First-principles data

r2SCAN+rVV10 run on Mo3WS2Se6 [Pm, monoclinic], neutral S-site vacancy (VS) (next to 1 Mo and 2 W), 24-atom cell finished: mean outward NN displacement Δr around the defect = -0.031 Å, largest atomic shift in the host crystal = 0.050 Å
r2SCAN meta-GGA run on Al4AuSc5 [P4/mmm, tetragonal], neutral Sc-site vacancy (VSc) (site 2 of 3), 40-atom cell finished: mean outward NN displacement Δr around the defect = -0.314 Å, largest atomic shift in the host crystal = 0.325 Å
DFT (PBEsol) run on Ni3PdTi8 [P4/mmm, tetragonal], neutral Ni-site vacancy (VNi) (site 2 of 2), 48-atom cell finished: mean outward NN displacement Δr around the defect = -0.069 Å, largest atomic shift in the host crystal = 0.091 Å
r2SCAN meta-GGA run on Ta2CN [Cmc2_1, orthorhombic], neutral Ta-site vacancy (VTa), 32-atom cell finished: mean outward NN displacement Δr around the defect = 0.157 Å, largest atomic shift in the host crystal = 0.211 Å
r2SCAN meta-GGA run on K2SiH6 [P-3m1], neutral H vacancy, 54-atom cell finished: mean outward NN displacement Δr around the defect = -0.014 Å, largest atomic shift in the host crystal = 0.076 Å
r2SCAN+rVV10 run on 2H-WTe2 [P63/mmc], neutral W vacancy, 24-atom cell finished: mean outward NN displacement Δr around the defect = -0.040 Å, largest atomic shift in the host crystal = 0.335 Å
r2SCAN meta-GGA run on RhRu5 [C2/m, monoclinic], neutral Ru-site vacancy (VRu) (site 3 of 5), 36-atom cell finished: mean outward NN displacement Δr around the defect = -0.017 Å, largest atomic shift in the host crystal = 0.052 Å
r2SCAN meta-GGA run on Ti3Zr3Ge2P [P-62m, hexagonal], neutral Ge-site vacancy (VGe), 27-atom cell finished: mean outward NN displacement Δr around the defect = 0.007 Å, largest atomic shift in the host crystal = 0.032 Å
r2SCAN meta-GGA run on ordered Ge0.2Si0.8 [I4_1/a, tetragonal], neutral Ge-site vacancy (VGe), 40-atom cell finished: mean outward NN displacement Δr around the defect = -0.202 Å, largest atomic shift in the host crystal = 0.228 Å
r2SCAN+rVV10 run on Mo3TaSe7Te [P3m1, trigonal], neutral antisite Se on the Mo sublattice (SeMo) (site 2 of 3), 36-atom cell finished: mean outward NN displacement Δr around the defect = 0.156 Å, largest atomic shift in the host crystal = 0.213 Å
r2SCAN meta-GGA run on InPd2RhSc4 [R-3m, rhombohedral], neutral antisite Pd on the In sublattice (PdIn), 32-atom cell finished: mean outward NN displacement Δr around the defect = -0.030 Å, largest atomic shift in the host crystal = 0.124 Å
r2SCAN meta-GGA run on Zn3Cd5S7Se [P3m1, trigonal], neutral S-site vacancy (VS) (site 6 of 7), 48-atom cell finished: mean outward NN displacement Δr around the defect = -0.476 Å, largest atomic shift in the host crystal = 0.650 Å